Simulation summary

Crystal  Symmetry  System  Theory  Remark  mh* (harmonic average over directions) [m₀]
GeTiO4  C2  on the lattice of GeSiO4  GGA-PBEsol  doubtful  4.197